First-principles data

| crystal | system | theory | remark | IR intensity per cell summed over both in-plane directions [km/mol] |
|---|---|---|---|---|
| α-cristobalite SiO2(101) with 4.9 single silanols per nm² | band of the Si-O stretch of O bonded to Hf and Si (mixed with the motion of the slab's own bonds; one mode per cell) at the reacting site after the step O-H* + Hf(MeCp)2Me(OMe) → O-Hf(MeCp)2(OMe)* + CH4, 1.6 nm² cell | PBEsol | not checked against measurements; the product may have lower forms; rough, from few k-points | 55 |